Simulation summary

MVS gives Mo2CoPtAl8 in R3 (-3% biaxial strain in the (10-10) plane) a computed band gap of 0.0 eV.